Computed values

WMo2 (Fmmm), (001) surface, slab thickness = 13.3 Å by LDA (VWN) (remark: doubtful: it includes the strain energy of another functional's geometry) → surface energy 3.3 J/m2
GeSSe (P3m1), two-dimensional crystal, 3L by PBE+D3(BJ) → cleavage energy 0.4 J/m2
actinium nitride (AcN) (P63mc), point defect Ba_Ac, substitution level 1/18 by PBEsol → density of states within about 0.4 eV of the Fermi level 0.213 states/eV per atom
MoPt, thin (100)-oriented layer, t_film ≈ 11 Å, surface ∥ parent {0001}_hex, Re replacing the outermost Mo by PBE → calculated band gap 0.0 eV
CoI2 (P-3m1) by rev-vdW-DF2 → density of states within about 0.2 eV of the Fermi level 0.837 states/eV per atom, mean Fermi velocity 2.423 10⁵ m/s, spin polarisation near the Fermi level 97.19 %, largest spin moment on one atom 0.909 μB
Mg2Zn4SSe5 (P3m1) by PET-OMAD-S (machine-learned potential) → volume 23 Å³/atom
CdZnSiO4 (I212121), neutral point defect Cd_Si, 28-atom host supercell, chemical potentials taken from the elemental phases by PET-OMat-S (machine-learned potential) → formation energy 9.7 eV
cadmium titanate (CdTiO3) (R3c) by PBEsol → mean electronic relative permittivity 6.468, long-wavelength refractive index (mean over directions) 2.543, birefringence (extraordinary less ordinary index) -0.163